Formula & Space group & System & Functional & Result & experiment \\
\hline
GaAl$_2$SbP$_2$ & P3m1 & - & PET-OMat-S+D3(BJ) (machine-learned potential) & lowest optical phonon frequency at Γ (imaginary shown as negative) 43.92 cm⁻¹ & - \\
ruarsite (RuAsS) & P2$_1$/c & - & HSE & calculated E$_g$ 1.6 eV & optical gap 1.2 eV (arsenopyrite type, 298 K, approximate, diffuse reflectance) \\
3C-SiC & F-43m & - & HSE & calculated E$_g$ 2.3 eV & band gap 2.39 eV (3C, 298 K) \\
HfRuPdSi$_2$ & I-4m2 & - & GGA-PBEsol & ΔE$_f$ -0.8 eV per atom & - \\
discandium carbide & R-3m & - & PET-OMAD-S (machine-learned potential) & cell volume per atom 17 Å3/atom & - \\
w-aluminium nitride & - & -2.25% uniaxial strain along [11-20] & GGA-PBEsol & polycrystalline shear modulus in the Voigt-Reuss-Hill approximation 119.8 GPa; isotropic Young's modulus in the Voigt–Reuss–Hill (VRH) scheme 302.3 GPa; strain energy 5.518 meV atom⁻¹; uniaxial stress σ (positive in tension) -7.536 GPa; ν$_H$ 0.262 & unstrained AlN (P63mc): shear modulus 131 GPa, Young's modulus 350 GPa (typical value), Poisson's ratio 0.25 (ceramic, 298 K) \\
TiTa$_2$ & Cmcm & - & GGA-PBEsol & Debye temperature (elastic) 195.3 K & - \\
MgGeN2 & P3m1 & - & SevenNet-l3i5 (machine-learned potential) & bulk elastic modulus 136 GPa & - \\